crystal & symmetry & system & functional & remark & result \\
\hline
MgY$_2$Te$_4$ & P$\bar{6}$m2 & +1% biaxial strain in the (0001) plane & GGA-PBE & - & hole mass (harmonic mean over directions) 0.748 m_e; energy relative to the unstrained cell 1.405 meV/atom; mean in-plane stress, positive in tension 0.556 GPa \\
Ba$_3$Sc$_2$O$_6$ & I4/mmm & - & GGA-PBEsol & - & hole mass (harmonic mean over directions) 1.369 m_e; shear modulus (Hill average) 47.94 GPa; Young's modulus (Hill average) 124.5 GPa; elastic constant C11 159.3 GPa; elastic constant C12 97.30 GPa \\
monoclinic potassium hexabromostannate & - & -1.5% biaxial strain in the (001) plane & r2SCAN+rVV10 & doubtful & hole mass (harmonic mean over directions) 3.374 m_e \\
LaYAl$_2$O$_6$ & R32 & +1.2% uniaxial strain along [0001] & revPBE & doubtful & hole mass (harmonic mean over directions) 1.652 m_e \\
Li$_2$HfWO$_6$ & C2 & - & GGA-PBE & doubtful & hole mass (harmonic mean over directions) 2.140 m_e \\
wurtzite aluminum nitride & - & -2.4% uniaxial strain along [11-20] & GGA-PBE & - & hole mass (harmonic mean over directions) 0.747 m_e \\
Pb$_2$AsNbO$_6$ & Pmm2 & - & GGA-PBE & - & hole mass (harmonic mean over directions) 0.272 m_e \\
Sr$_2$H$_2$ClBr & P4mm & - & GGA-PBE & - & hole mass (harmonic mean over directions) 0.822 m_e \\
WMo3S8 & Imm2 & +1.5% biaxial strain in the (010) plane & PBE+D3(BJ) & - & hole mass (harmonic mean over directions) 0.639 m_e; energy relative to the unstrained cell 6.447 meV/atom; mean in-plane stress, positive in tension 4.090 GPa \\
SnSiO$_4$ & C222$_1$ & - & GGA-PBE & - & hole mass (harmonic mean over directions) 4.088 m_e; highest zone-centre vibration of the computed cell 1024 cm⁻¹ \\
strontium magnesium tungstate & I4/m & -3% biaxial strain in the (001) plane, other dimensions held & GGA-PBEsol & doubtful & hole mass (harmonic mean over directions) 2.034 m_e \\
tetragonal BaTiO3 & P4mm & - & GGA-PBEsol & doubtful & hole mass (harmonic mean over directions) 1.158 m_e \\